Calculated properties

Formula  Symmetry  Method  Result
orthorhombic rhenium(IV) chloride  Cmmm  r²SCAN+rVV10  net magnetic moment μ 0.00 μ_B/atom
Mo2CrSi6  I4/mmm  DFT (r2SCAN)  incompressibility 217 GPa
monoclinic cesium tetrafluoroarsenite  C2  r²SCAN+rVV10  crystallographic density D_x 3.85 g cm⁻³; ΔE vs. competing phases 7 meV per atom; cohesive energy (E_coh) 3.84 eV/atom
rhombohedral Cs3Au3As2  R-3m  DFT (PBE)  volume per atom 35.5 Å³/atom